First-principles data

Crystal  Symmetry  System  Method  Remark  Result  measured
scandium oxide (Sc$_{2}$O$_{3}$)  Pbcn  -  r2SCAN meta-GGA  -  enthalpy of formation -3.79 eV per atom  Sc2O3 (Ia-3): formation enthalpy -1910.6 kJ/mol
SmBa$_{2}$SbO$_{6}$  Fm$\bar{3}$m  -  HSE06 hybrid DFT  4f levels left out  calculated VBM–CBM gap 5.71 eV  -
Pb$_{2}$Ag$_{3}$Ge$_{3}$P$_{6}$(211) surface  I$\bar{4}$3m  -  r2SCAN meta-GGA  may be polar  surface energy per unit area 0.79 J/m^2  -
lanthanum vanadium oxide (La$_{3}$VO$_{7}$)  Pnma  Ca atom occupying a La lattice site (Ca$_\text{La}$)  the study of a defect (r2SCAN, against HSE06's band edges)  -  formation energy of the dopant with the Fermi level at midgap 0.64 eV  -
Al$_{20}$Ga$_{6}$NiNa$_{2}$O$_{41}$  Cm  -  r2SCAN meta-GGA  -  mean atomic volume 9.8 Å^3/atom  -
alpha-VSr$_{2}$O$_{4}$  -  -  SCAN  -  enthalpy of formation -3.06 eV per atom  -
Be$_{2}$B$_{2}$O$_{5}$  Pbcn  -  r2SCAN meta-GGA  -  net spin moment 0.00 μB/atom  -
barium ruthenium oxide (Ba$_{3}$Ru$_{2}$O$_{9}$)  R$\bar{3}$c  -  r2SCAN meta-GGA  -  mass density 6.26 g/cc; E$_{compound}$ − E$_{competing}$ phases -18 meV atom⁻¹; cohesive energy of the solid 5.20 eV per atom; DOS at the Fermi level 0.48 per eV per atom  -
Y2Bi12ScIrO24  R-3  -  r2SCAN meta-GGA  -  net spin moment 0.00 μB/atom  -
PtGaSn  F-43m  -  r2SCAN meta-GGA  -  compression modulus 118 GPa  -
Ag$_{47}$SbS$_{24}$  Amm2  -  r2SCANh  -  mass density 6.59 g/cc; E$_{compound}$ − E$_{competing}$ phases 25 meV atom⁻¹  -
strontium tantalum oxide (Sr$_{5}$Ta$_{4}$O$_{15}$)  P$\bar{3}$c1  -  r2SCAN meta-GGA  -  mass density 7.28 g/cc; E$_{compound}$ − E$_{competing}$ phases -15 meV atom⁻¹; cohesive energy of the solid 6.80 eV per atom  -